crystal & space group & case & measured & method & remark & result \\
\hline
RbLi2InCl6 & R-3 & (11-20) surface, 6.4 Å film & - & HSEsol+SOC & - & electron affinity 3.40 eV \\
Ag-Ga-Al compound Ag₂GaAl₆ & C2/m, #12 & - & - & PET-MAD-S 1.6 (machine-learned potential) & doubtful & lowest zone-centre optic mode frequency (negative when imaginary) 88.07 cm-1 \\
potassium lead bromide (KPbBr₃) & Cmcm, #63 & - & - & r2SCAN & - & harmonic average of the effective mass of holes over crystal directions 0.781 mₑ; arithmetic mean of the Voigt and Reuss shear moduli 7.12 GPa; E_VRH 19.06 GPa; ν (Hill average) 0.339; isotropic aggregate V_P 2.518 km s⁻¹; S-wave velocity of the polycrystalline material 1.242 km s⁻¹ \\
Ca2Ga2O5 & Ima2 & Co substituting for Ga (4-fold site), 25% Co & - & r2SCAN & - & net spin magnetisation per cell 4 μ_B; largest single-site spin moment (m_max) 2.814 μ_B \\
Hf2ZrTiN2 & Amm2 & (010) surface, 11.2 Å film & - & MS-PBEl & doubtful: it includes the strain energy of another functional's geometry & γ_surf 2.29 J/m^2 \\
Mg-Pd-Pb compound Mg₂Pd₃Pb & C2/m, #12 & - & - & rev-vdW-DF2 & - & D(E) averaged from about 0.4 eV below to about 0.4 eV above E_F 0.381 states/eV per atom \\
CrAuSe4 & P2/m & - & - & WC & - & largest single-site spin moment (m_max) 3.088 μ_B \\
strontium rhenium oxide (SrReO₃) & C2/m, #12 & - & - & PBEsol & without LO-TO splitting & highest phonon wavenumber at q = 0 (without LO–TO splitting) 809 cm-1 \\
titanium selenide (Ti₂Se₃) & P2₁/m, #11 & (010) face, 5.3 Å film & - & r2SCAN & - & VBM depth below vacuum 4.94 eV \\
YCuSi & P4/nmm & Pb substituting for Si, 1 in 8 & - & LDA & doubtful: it includes the strain energy of another functional's geometry & energy of substitution 0.83 eV \\
delafossite InAgO₂ & R3̄m, #166 & Fe_{In} center, 1 in 7 & - & HSE06 & doubtful: it includes the strain energy of another functional's geometry & energy of substitution 1.58 eV \\
Ta-W compound Ta₃W & - & (110) film, about 9 Å thick, with Re for the outermost W & - & TASK & - & D(E) averaged from about 0.2 eV below to about 0.2 eV above E_F 0.850 states/eV per atom \\
Sn-Cu-Ag compound Sn₃Cu₂Ag & R3̄c, #167 & - & - & AM05 & - & calculated E_gap 0.00 eV \\
Ca2PtAu & Amm2 & (010) surface, 7.8 Å film & - & HSE06 & - & calculated E_gap 0.00 eV \\
TaNbGe & Pnma & As substituting for Ge, 1 in 8 & - & HSE06 & doubtful: it includes the strain energy of another functional's geometry & energy of substitution -0.23 eV \\
trigonal Se & - & Mg_{Se} center, 1.85% Mg & undoped Se (P3121): band gap = 1.79 eV & r²SCAN+rVV10 & - & calculated largest energy gap near the Fermi level 0.862 eV; calculated HOMO-LUMO gap 0.862 eV \\
Zr-Ni-Cu compound Zr₄NiCu & P4/mcc, #124 & - & - & EAM (force field) & - & second-order elastic constant C44 49.71 GPa; ν (Hill average) 0.377; isotropic aggregate V_P 4.624 km s⁻¹; S-wave velocity of the polycrystalline material 2.057 km s⁻¹; elastic Debye temperature θ_D 263.9 K \\
Ta-Pd compound TaPd & P4/nmm, #129 & (100) face, 8.2 Å film & - & PBEsol & - & γ_surf 2.77 J/m^2 \\
Zr5Se4 & I4/m & (001) surface, 7.2 Å film & - & HISS & doubtful: it includes the strain energy of another functional's geometry & γ_surf 1.31 J/m^2 \\
Ba-Sr-Ca compound Ba₃SrCa₂ & P4/mmm, #123 & (110) face, 6.6 Å film & - & PET-OMat-S (machine-learned potential) & - & γ_surf 0.24 J/m^2 \\
Al₃B₄N₆As & R3m, #160 & Ge_{B} center (site 1 of 4), 25% Ge & - & HISS & - & D(E) averaged from about 0.4 eV below to about 0.4 eV above E_F 0.124 states/eV per atom \\
scandium cobalt carbide (ScCoC₂) & P4/nmm, #129 & (100) face, 8.3 Å film & - & HISS & doubtful: it includes the strain energy of another functional's geometry & γ_surf 2.38 J/m^2 \\
TiNb5 & Cmmm & - & - & PET-MAD-S 1.6 (machine-learned potential) & - & volume per atom 18.0 Å³ per atom \\
zirconium copper arsenide (Zr₄CuAs) & P4/mcc, #124 & (101) face, 6.2 Å film & - & r2SCAN & - & electron work function 3.48 eV \\